DFT results

Calculations on Cr hopping between interstitial positions in Nb (space group Im-3m) with r²SCAN yield a Bader charge of Cr (in the lowest state) of -0.71 e, a magnetic moment of Cr (in the lowest state) of 0 μB, a relaxation volume (in the lowest state) of 18.5 Å³ and a shortest Cr-Nb distance (in the lowest state) of 2.21 Å.
Calculations on Cr hopping between interstitial positions in VN (space group P-6m2) with r²SCAN yield a Bader charge of Cr (in the lowest state) of 0.41 e, a magnetic moment of Cr (in the lowest state) of 0 μB, a relaxation volume (in the lowest state) of 17.3 Å³, a shortest Cr-N distance (in the lowest state) of 1.65 Å and a shortest Cr-V distance (in the lowest state) of 2.12 Å.
With r²SCAN, we obtain for Cr migration by the interstitial mechanism in HfB2 (space group P6/mmm) a Bader charge of Cr (at the transition state) of 0.10 e, a magnetic moment of Cr (at the transition state) of 0.63 μB, a relaxation volume (at the transition state) of 19.6 Å³, a shortest Cr-B distance (at the transition state) of 1.89 Å and a shortest Cr-Hf distance (at the transition state) of 1.97 Å.
Calculations on Cr hopping between interstitial positions in AlTi2C (space group P6_3/mmc) with r²SCAN yield a Bader charge of Cr (at the transition state) of -1.42 e, a magnetic moment of Cr (at the transition state) of 3.30 μB, a relaxation volume (at the transition state) of 13.1 Å³, a shortest Cr-Al distance (at the transition state) of 2.35 Å and a shortest Cr-Ti distance (at the transition state) of 2.82 Å.